DFT results

At the PBEsol level, TmRhSi3 (I4mm) (partner: MgO(001)) shows a work of adhesion to MgO(001) by PBEsol of 0.94 J/m².